Q: What does PET-OMat-S (machine-learned potential) give for the C49 zirconium disilicide (1 1 0) surface (14.3 Å thick film)?
A: The surface energy is 1.70 J/m^2.

Task: estimate the r²SCAN+rVV10 result for the Bi1 Ni3 Sn3 (0 1 0) surface [Cm, monoclinic] (10.2 Å thick film).
Answer: density of states within about 0.2 eV of the Fermi energy 0.554 states/eV per atom

Q: What does PBE+D3(BJ) give for the Al1 Bi1 In1 Sb1 (11-20) surface [R3m, rhombohedral] (6.9 Å thick film)?
A: The ionization potential is 4.31 eV.

Q: What does LDA give for zirconium monoarsenide [Fm-3m, cubic]?
A: The unit-cell parameter a is 5.370 Å.
Experimentally, ZrAs (Fm-3m) has a = 5.434 Å (B1).

Q: What does revPBE give for the rock-salt lead(II) selenide (0 0 1) surface [Fm-3m, cubic] (12.4 Å thick film)?
A: The CBM depth below vacuum is 3.21 eV.
In experiments on PbSe (Fm-3m), the electron affinity is 4.2 eV.

Q: What does PBEsol give for neutral antisite As on the P sublattice (site 2 of 3) in As1 Ga6 P5 [Pmm2, orthorhombic] (24-atom supercell, referenced to the pure elements) (remark: doubtful: it includes the strain energy of another functional's geometry)?
A: The energy of formation is 0.16 eV.

Task: estimate the PBE result for a Zn substitutional on Cu (site 1 of 2) in Al1 Cu2 In1 S4 [I-4, tetragonal] (1 out of 8).
Answer: unit-cell parameter a 5.493 Å, c-axis length 10.97 Å, average distance from the dopant site to its 4 nearest neighbors 2.369 Å and volume change per atom 1.851 %

Task: estimate the r2SCAN result for a neutral vacant S site (next to 3 Cd and 1 Zn) in Cd2 Hg1 S5 Zn2 [R3m, rhombohedral] (30-atom supercell).
Answer: average nearest-neighbor outward relaxation at the defect site -0.320 Å and maximum host-atom displacement 0.513 Å

Q: What does PBE+D4 give for the (11-20) surface of Ag2F [P-3m1] (5.8 Å film)?
A: The calculated band-gap energy is 0.00 eV.
Experimentally, bulk Ag2F (hexagonal, P-3m1) has a band gap of 0 eV (a metal, no gap).

Task: estimate the HSE06@PBE result for S3 Sb4 Te3 [Cm, monoclinic] (remark: doubtful: the gap is so narrow that the bands may be crossed or inverted).
Answer: calculated band-gap energy 0.10 eV

Q: What does r2SCAN give for H3 Na1 O5 Se1 [Cc, monoclinic]?
A: The theoretical density is 2.665 g/cm3, the average distance from each atom to its closest neighbor is 1.379 Å, the unit-cell parameter a is 8.010 Å, the lattice parameter b is 7.931 Å, the c-axis length is 8.136 Å and the angle between the a and c axes of the conventional cell is 116.9 degrees.

Task: estimate the PBE result for a N substitutional on O in C1 Hf1 O1 Sr1 [R3m, rhombohedral] (1 out of 7).
Answer: unit-cell parameter a 3.425 Å, c-axis length 17.93 Å, average distance from the dopant site to its 6 nearest neighbors 2.469 Å and volume change per atom 0.055 %